Calculated properties

crystal, space group, case, theory, remark, result
GeMoSi(110), I4mm, 11.6 Å thick film, optB88-vdW, -, work function Φ 4.36 eV
Mg2O6SiTi, R3, "In_Ti defect, 1 out of 4", PET-OMat-S (machine-learned potential), -, substitution energy E_sub 6.10 eV
Ba2N(11-20), R-3m, 5.9 Å thick film, AM05, -, DOS within ~0.2 eV of E_F 0.535 states/eV per atom
Pd2S2SeTe, Pc, -, DFT-LDA, doubtful: it includes the strain energy of another functional's geometry, enthalpy of formation -0.29 eV/atom
Pb4Pt(100), P4/nbm, 6.7 Å thick film, PET-OMat-S (machine-learned potential), -, specific surface energy 0.22 J m⁻²
3C-CSi(110), F-43m, H-terminated 6.2 Å slab, r2SCAN meta-GGA, -, conduction band minimum below the vacuum level 2.52 eV
NiSi, -, "(001) surface slab, thickness of about 8 Å, with substitution of the outermost Si by Ge", rev-vdW-DF2, -, work function Φ 4.75 eV
NbW2(010), Fmmm, 9.1 Å thick film, PET-OMat-S (machine-learned potential), -, specific surface energy 2.88 J m⁻²